Computed values

tetragonal Pt9 Sb1 Sc2 (space group P4/mmm, tetragonal), (112)-oriented surface by r2SCAN+rVV10 → surface energy σ 2.05 J m⁻²
hexagonal Se4 Ta1 W1 (space group P-6m2, hexagonal), (0001)-oriented surface by r2SCAN+D4 → surface energy σ 0.15 J m⁻²
tetragonal Co5 Ga4 Mn1 (space group P4/mmm, tetragonal), (110)-oriented surface by r²SCAN → surface energy σ 1.74 J m⁻²
tetragonal ditantalum boride (Ta2B) (space group I4/mcm, tetragonal), (211)-oriented surface by r²SCAN → surface energy σ 3.25 J m⁻²
monoclinic Nb2 O8 Ti1 Zn1 (space group C2/c, monoclinic), (110)-oriented surface by r²SCAN → surface energy σ 0.99 J m⁻²
HfTaAlC (space group P63mc), (10-10) surface by r²SCAN → surface energy σ 2.11 J m⁻²
rhombohedral Ge1 Rh3 Sr2 (space group R-3m, rhombohedral), (01-12)-oriented surface by r²SCAN → surface energy σ 1.06 J m⁻²
orthorhombic zinc titanium nitride (ZnTiN2) (space group Pna21, orthorhombic), (120)-oriented surface by r²SCAN → surface energy σ 1.75 J m⁻²